Calculated properties

With r²SCAN+rVV10//rev-vdW-DF2, we obtain for CH3CO_ads → CH3C_ads + O_ads on aluminum-terminated NiAl(100) (remark: not checked against measurements) a reaction energy with each species adsorbed separately of -0.74 eV.
Calculations on the tungsten adatom on the silicon/tungsten-terminated (103) face of WSi2 (C11b) (ideal bulk termination) with RPBE (remark: not checked against measurements; its lowest form is W on Si's site plus Si adatom; this ideal face wouldn't be stable in equilibrium; may not be converged with the cell's size) yield an E_f^eff at 300 °C (relative to stoichiometric bulk) of 1.57 eV.
Calculations on the band of the O-H stretch of weakly hydrogen-bonded OH bonded to Hf and Si (one mode per cell) at the reacting site after the step Ge-O-H* + Hf(NMe2)4 → Ge-O-Hf(NMe2)3* + HNMe2 (earlier: GeCl4 binds at O-H and loses Cl as HCl, then H2O replaces the grafted group's Cl with OH, releasing HCl (three times)) on alpha-cristobalite SiO2 (101) surface carrying 4.9 × 10¹⁴ single silanols/cm² (computational cell 1.6 nm² in area) with rev-vdW-DF2 (remark: such values missed their lab check in r2SCAN+rVV10; the product may have lower forms) yield a harmonic vibrational frequency of 3516 1/cm.
With r²SCAN molecular dynamics, we obtain for a recoiling N atom in GaN in P63mc (wurtzite structure, bonded to 4 Ga, 192-atom cell at 0 K, kicked along [0.11 0.08 -0.19 -1], 10° from pointing at a bonded neighbour, on a line that passes 0.3 Å from the Ga atom 1.9 Å ahead) (remark: not checked against measurements) a total formation energy of the relaxed defects left by a recoil of 32.6 eV of 8.18 eV and a total formation energy of the relaxed defects left by a recoil of 35.7 eV of 8.15 eV.
With r²SCAN, we obtain for a Ga atom (with a share of the trapped electrons; neighbours O at 1.91, 1.92, 2.10 and 2.17 Å; nearest metal Ga at 2.40 Å; 4.66 Å from the defect) at interstitial H (charge -1; as a hydroxyl; nearest metals Ga at 2.3 Å, Ga at 2.4 Å, Ga at 2.4 Å, Zn at 2.7 Å and Ga at 3.1 Å) in amorphous gallium zinc oxide with an atomic Ga:Zn ratio of 5:1 (remark: such values missed their lab check; a learned potential made the glass; metals trap two of the electrons; includes a lasting rearrangement of the glass) a ⁷¹Ga quadrupolar coupling constant C_Q of -30.9 MHz and an asymmetry parameter of the nuclear quadrupole interaction of 0.28.
Calculations on I trapped at a vacancy of Ru in RuAl in Pm-3m (I next to 7 Ru and 7 Al, one Al atom moved from its own site to a site of Ru) with r²SCAN (remark: not checked against measurements; the lowest interstitial has a host atom off its site, which may take a high barrier to reach; the small cell strains the interstitial, raising its energy) yield an interstitial I–vacancy binding energy without zero-point correction (positive = attractive) of 6.26 eV and a binding energy E_b between the vacancy and the I interstitial (zero-point vibrations included, positive if binding is favourable) of 6.26 eV.
With HISS + transition-state theory with a kT/h prefactor, we obtain for an O vacancy near the interface of SiO2 on GaN(1-100) (0.7 Å into the amorphous SiO2 from interface 1, total charge 0, reaction: the O vacancy + H2 → 2 H on its cations) (remark: one path at one site in one model; an end point may not be fully relaxed; the end differs between HSE06 and r2SCAN; not checked against measurements) a decadic logarithm of the ZPVE-corrected rate constant of the reverse reaction in s⁻¹ at 125 °C of -1.2 and a decadic logarithm of the ZPVE-corrected rate constant of the reverse reaction in s⁻¹ at 400 °C of 4.8.
Calculations on a surface Si atom (bonded to H, Si and Ge, and to F of the adsorbate; level with the adsorbate-free surface's top heavy atom) beside reacted SF4 (split into F3S (on Ge) and F (on Si)) on Si0.5Ge0.5(100)-(2×1):H with one H per dimer atom (adsorbed at a surface density of 0.82 × 10¹⁴ per cm²) with r²SCAN on r²SCAN+rVV10 geometries (remark: one random arrangement of the alloy; other products may be lower) yield a ground-state Bader charge of Si of 1.54 e and a Bader charge on Si in the core-hole state, including the charge of the hole of 0.72 e.
Calculations on atomic H adsorbed on Ni/Si-terminated NiSi(111) precovered with 1.9 Me-amd per nm² (1.54 nm² cell, Me-amd: N,N'-dimethylacetamidinate) with rev-vdW-DF2 (remark: the search may have missed a lower arrangement of the layer) yield a minimum adsorbate–surface H–Si distance of 1.51 angstrom.
With r²SCAN-D4/SMD//B3LYP-D4, we obtain for H3O⁺-assisted cleavage of the Ga–N bond by HF in water for the GaCl2(H2O)-NHGa(OH)2(H2O) cluster model of GaN (3 extra explicit H2O, [preassociated etchant] = 1 M, via initial coordination of the entering group to the metal) (remark: this method missed its lab check; the metal has fewer neighbors than in many solids, so may react far more easily than its film; the metal may hold too few waters; ωB97M-V's barriers on metals are below measured ones; forms with a further bridge, which can be much lower, were left out) a ΔG‡ at 25 °C (maximum rise in G from the reactants or any prior minimum) of 64.4 kJ mol⁻¹ and a log10 of the Eyring rate constant per bond (s⁻¹) at 25 °C and 1 M preassociated etchant of 1.5.
With PBEsol on HSE06 geometries, we obtain for Mg on Si's site next to interstitial C in 4H-SiC in P63mc (4H polytype, charge +1, spin 1/2, on the quasi-cubic site of Si, about Cs symmetry, nucleus: C with 4 Si at 1.87 to 1.90 Å, 4.27 Å from the atom with the most spin, mean of 2 alike) an isotropic ¹³C hyperfine coupling constant of 11.5 MHz, an axial component b of the carbon-13 hyperfine tensor (A∥ = a + 2b) of 1.85 MHz and a spin-up minus spin-down electron count in the atom's Voronoi cell of 0.018 electrons.
Calculations on C substituting for Al next to Zr substituting for Al in α-Al2O3 (charge +1, spin 1/2, about C3 symmetry, nucleus: Zr with 6 O at 2.00 to 2.10 Å, part of the defect, 3.07 Å from the atom with the most spin) with PBEsol on HSE06 geometries (remark: this charge is never the stable one; the isotropic part is numerically unsure by about 3 MHz; the isotropic part lacks core polarization) yield an a_iso(⁹¹Zr) of 3.88 MHz.
With DD-RSH-CAM, we obtain for Y substituting for Zn in ordered Mg0.5Zn0.5Se in P-4m2 (ordered phase of the alloy) a distance between Y and its nearest neighbor Se in the +1 charge state of 2.69 angstrom, an off-center displacement of Y (charge state +1) of 0.01 angstrom, a distance between Y and its nearest neighbor Se in the -1 charge state of 2.71 angstrom and an off-center displacement of Y (charge state -1) of 0.28 angstrom.
With binary-encounter-Bethe (BEB) theory on G0W0 levels//ωB97X-D3(BJ), we obtain for gaseous GeH3(CF3) (name: (trifluoromethyl)germane) (remark: not checked against measurements) an E(σ_max) for electron-impact ionization of 92 eV.
Calculations on Cl* on Al-terminated Al3Ti(110) pre-covered with 11.4 Cl nm⁻² (slab area 1.4 × 10⁻¹⁴ cm² per cell) with rev-vdW-DF2 (remark: the surface itself rearranges; the layer rearranges into a lower form than its reference; an adsorbed state may be short-lived; may include a further rebuilding of the surface) yield a net QTAIM charge on the adsorbate of -0.82 e, a change in work function due to adsorption of 0.10 eV and an upper end of the adsorbate's harmonic vibrational spectrum of 230 1/cm.
With HSE, we obtain for Sr substituting for La next to an O vacancy in hexagonal La2O3 (lowest formation energy configuration for each q) (remark: the supercell may bias an open shell's anisotropy; its two charges lie on unlike sites or axes; not checked against measurements) a (+1/0) charge transition level above the VBM at -1.5% hydrostatic volume change of 3.913 eV, a (+1/0) charge transition level above the VBM at +1.5% hydrostatic volume change of 3.825 eV, a Fermi level above E_V at which the stable charge state changes between +1 and 0, with -2% biaxial strain in the (001) plane of 4.008 eV, a Fermi level above E_V at which the stable charge state changes between +1 and 0, with +2% biaxial strain in the (001) plane of 3.702 eV, a CTL (+1/0) from the valence band edge at -1% strain, [100] uniaxial loading, most favourable orientation of 3.847 eV and a CTL (+1/0) from the valence band edge at +1% strain, [100] uniaxial loading, most favourable orientation of 3.836 eV.